SrTa₂O₆ (Pnma, no. 62) / r2SCAN meta-GGA (remark: without LO-TO splitting) / highest zone-center phonon frequency: 911 cm-1
Cu₃TeI (P3̄m1, no. 164) / HSE06 hybrid DFT / computed least direct gap: 1.35 eV
Mn₂AuH (I4̄m2, no. 119) / r2SCAN meta-GGA / volume: 13 Å³/atom
YSbSiO₆ (P312, no. 149) / HSE06 hybrid DFT / volume: 12 Å³/atom
V₂OBr₄ (C2/m, no. 12) / r2SCAN+rVV10 / net magnetic moment: 0.0 μB/atom
Hg₂SnF₄ (I4/mmm, no. 139) / r2SCAN meta-GGA / formation energy: -1.8 eV/atom
NaLi₃I₄ (Pca2₁, no. 29) / r2SCAN+rVV10 / computed band gap: 4.5 eV
Na₂ZnGeS₄ (Pc, no. 7) / DD-RSH-CAM with spin-orbit coupling / computed band gap: 4.7 eV